Calculated properties

With MACE-MPA-0 (machine-learned potential), we obtain for the barium cadmium titanium selenide BaCdTiSe4 in No. 11 (biaxial ε_∥ = +1%, (100) plane) (remark: doubtful: it relaxed to a cell whose proportions differ from the given one's by over 8%) a strain energy of 0.373 meV per atom and an average of the two in-plane principal stresses (tension taken as positive) of 0.178 GPa. With r2SCAN, we obtain for Mg2SnSe4 in Fd-3m (+1.6% biaxial strain in the (001) plane) a strain energy of 2.542 meV per atom and an average of the two in-plane principal stresses (tension taken as positive) of 1.036 GPa.